We ran PBEsol on randomly distributed substitutional In on Cu sites in Cu [Fm-3m] (5.8 defects per 100 lattice sites) and found that its theoretical density is 9.32 g/cm³ and its ΔV/V$_{0}$ vs. the defect-free crystal with equal site count (uncertainty ≥ 0.5 percentage points) is 5.2 %.
When an unsaturated Si bond with three Si back-bonds near the SiO$_{2}$/Si$_{0.75}$Ge$_{0.25}$(001) interface, Si$_{0.75}$Ge$_{0.25}$ being strained to Si (0.8 Å into the Si0.75Ge0.25 from interface 2, total charge 0, reaction: Si-F → bare Si + F in a nearby bond) is calculated with HISS (remark: one path at one site in one model; the bonds that change differ from those named; the products have a lower arrangement; not checked against measurements), the barrier height for the reverse reaction is 0.18 eV and the ΔE$_{rxn}$ is 2.61 eV.
We ran PBEsol on r²SCAN+rVV10 geometries on a (111)-oriented rock-salt SrO/BaO superlattice (2/2 cation-layer stacking, stress-free, R-3m symmetry, a$_{pc}$ ≤ b$_{pc}$ ≤ c$_{pc}$) (remark: not checked against measurements) and found that its mean Z*$_{aa}$(Sr) is 2.49 e, its ⟨Z*$_{bb}$⟩ of Sr is 2.49 e, its mean Sr Born charge Z* parallel to the c axis is 2.49 e, its mean Z*$_{aa}$(Ba) is 2.74 e, its ⟨Z*$_{bb}$⟩ of Ba is 2.74 e and its mean Ba Born charge Z* parallel to the c axis is 2.74 e.
We ran r2SCAN on an O atom (bonded to 1 In and 3 Zn; 3.52 Å from the defect) at interstitial H (charge +1; as a hydroxyl; nearest metals Zn at 2.4 Å, Zn at 2.4 Å, Zn at 2.5 Å, Zn at 2.6 Å and In at 2.6 Å) in amorphous oxide of In and Zn in the atomic ratio 1:2 (remark: not checked against measurements; a learned potential made the glass; without the cell's charged background, about 0.2 eV higher per unit of positive charge; with the core hole its sign may differ) and found that its initial-state chemical shift of the O 1s binding energy from its mean in the defect-free film is 0.29 eV and its initial-state O 1s core-level binding energy shift relative to the same atom in the defect-free structure is 0.09 eV.
We ran r²SCAN+rVV10 on a gain peak (mostly the Si-O stretch of O bonded to Al and Si) in the infrared difference spectrum (after less before, reacting groups only, field normal to the surface, 20 cm-1 line width) of the step Al-O-H* + Hf(NMe2)4 → Al-O-Hf(NMe2)3* + HNMe2 (earlier: AlMe3 monomer binds at O-H and loses Me as CH4, then H2O replaces the grafted group's Me with OH, releasing CH4 (twice)) on α-cristobalite SiO2(101) with 4.9 single silanols per nm² (1.6 nm² cell) (remark: such values missed their lab check in r2SCAN+rVV10; the product may have lower forms) and found that its harmonic vibrational frequency is 1106 1/cm.
We ran HSE06 ΔSCF on a Si atom (bonded to 4 Si at 2.36 to 2.63 Å; 2.1 Å from the defect's centre; 3.4 Å into the Si from the interface) at a Si vacancy (charge -1; spin moment 1 μB; 2.1 Å into the Si from the interface) in a stack of 1.5% biaxially tensile-strained SiO$_{2}$/Si(001) stack (remark: atoms' shifts narrowly missed their lab check; one small model of the interface; the mean of any spin-split line; atoms move off their sites; the frozen core made Si's shifts 12% too large in test molecules) and found that its XPS binding-energy shift of Si 2p from the same atom's defect-free value is -0.92 eV.
We ran r²SCAN on r²SCAN+rVV10 geometries on a surface Ni atom (bonded to 9 Ni, and to Cl of the adsorbate; level with the adsorbate-free surface's top heavy atom; one of 3 alike) beside reacted MoO2Cl2 (split into ClMoO2 (on Ni) and Cl (on Ni)) on adsorbate-free Ni(111) (areal coverage of 1.20 per square nanometer) (remark: other products may be lower) and found that its ground-state Bader charge of Ni is 0.12 e, its Ni Bader charge (core-hole state, incl. hole charge) is 0.25 e, its ground-state spin moment on the nickel atom is 0.75 Bohr magnetons, its local spin magnetic moment on Ni in the core-hole state is -0.04 Bohr magnetons and its initial-state ΔBE(Ni 2p3/2) range across like atoms (max − min) is 0.07 eV.
We ran HSE06 (partly with r²SCAN force constants) + T-matrix on a Ta atom occupying an Al lattice site (Ta$_\text{Al}$) in α-Al$_{2}$O$_{3}$ [R-3c] (net charge +2 e) (remark: not checked against measurements; the defect's scattering is probably a little low; a charged defect's resonance can depend on the cell's size) and found that its lowest resonance frequency of phonon scattering from scattering phase shifts, sharp and broad resonances alike is 3.5 THz.
When a Sr substitutional (Sr$_\text{C}$) in diamond (C) (+1 charge state with 3 unpaired e⁻) is calculated with r2SCAN, the Sr–C distance to the 3 nearest C neighbors is 2.04 Å, the Sr–C bond-stretching force constant (3 nearest C neighbours) is 20.1 eV/Å², the separation between strontium and its 4th closest neighboring carbon atom is 2.06 Å and the spring constant along the line from strontium to the 4th closest carbon atom is 23.2 eV/Å².
When Ge$_\text{i}$ migration in zinc-blende ZnS (path: the lowest for long-range travel, charge 0) is calculated with r2SCAN (remark: a rival form or path lies close; not checked against measurements), the lowest principal value of the elastic dipole difference, saddle point minus orientation-averaged ground state (positive = expansive) is -8.0 eV, the intermediate principal component of the activation elastic dipole, saddle point minus orientation-averaged ground state (positive if it expands the crystal) is -1.7 eV and the ΔP$_{max}$, largest principal elastic dipole of the transition state after subtracting the orientation-averaged ground-state dipole (positive for dilatation of the crystal) is 3.4 eV.
We ran binary-encounter-Bethe (BEB) theory on G0W0 levels//ωB97X-D3(BJ) on gaseous Rh(PMe3) (name: (trimethylphosphine)rhodium) (remark: not checked against measurements) and found that its total electron-impact ionization cross section at 50 eV is 22.9 Å², its total electron-impact ionization cross section at 70 eV is 23.5 Å², its total electron-impact ionization cross section at 100 eV is 22.4 Å², its total electron-impact ionization cross section at 200 eV is 17.4 Å², its total electron-impact ionization cross section at 500 eV is 10.1 Å² and its total electron-impact ionization cross section at 1000 eV is 6.08 Å².
When an F atom (bonded to C; F-C 1.30 Å; one of 2 alike) of intact adsorbed hexafluorobutadiene on clean monoclinic HfO$_{2}$(001) slab (areal coverage of 0.95 per square nanometer) is calculated with PBEsol ΔSCF on r²SCAN+rVV10 geometries (remark: not checked against measurements; the surface is metastable, as it has a lower form; at best metastable, as a reacted form is lower; a bond of the surface opens), the ΔE$_{B}$(F 1s) relative to gas-phase C$_{4}$F$_{6}$, F bonded to C at 1.31 Å is -0.77 eV.
We ran PBEsol ΔSCF on r²SCAN+rVV10 geometries on an O atom (bonded to 2 Si of the surface; O-surface Si 1.62 to 1.64 Å) of reacted O3 (split into 2 × O (on Si) and O (on Ge and Si)) on Si$_{0.5}$Ge$_{0.5}$(100)-(2×1) slab whose dimer atoms each carry one Cl (areal coverage of 0.82 per square nanometer) (remark: not checked against measurements; one random arrangement of the alloy; other products may be lower) and found that its BE(O 1s) − BE(O 1s, O bonded to O in O$_{3}$ gas) is -4.60 eV.
When the vacancy–N complex (Vac$_\text{O}$–N$_\text{O}$) in sinoite (Si$_{2}$N$_{2}$O) (lowest-energy structure taken separately for each charge) is calculated with DD-r²SCAN (remark: not checked against measurements), the charge-state -1 relaxation volume, Fermi level pinned to the valence band edge is -5.0 Å^3, the relaxation volume for q = -1, E$_{F}$ at the CBM is -15.1 Å^3, the rate of change of the formation energy with equibiaxial tensile strain in (001), charge -1, Fermi level at the top of the valence band is 129 meV/% and the strain derivative of the defect formation energy under uniaxial tension along [100], charge state -1, Fermi level at the VBM is 72 meV/%.
We ran LAK with a full core hole on r²SCAN geometries on the mean spectrum of 8 random O atoms in amorphous In-Ga oxide (In:Ga = 1:2) (defect-free, quenched sample 2, 1 eV broadening, energy scale calibrated to ZnO's measured peak) (remark: not checked against measurements; a learned potential made the glass) and found that its maximum cross section σ$_{max}$ of the sole O K-edge absorption peak is 0.89 Mb.
We ran RPBE on Cu at the Σ7 (321)[-111] symmetric tilt grain boundary in fcc Ir (1.21 solute atoms per nm²) (remark: the same calculation in r2SCAN missed its lab check) and found that its ΔE$_{seg}$ of the lowest-energy segregation site vs. the most stable bulk Ir site (negative = favourable) is -0.15 eV.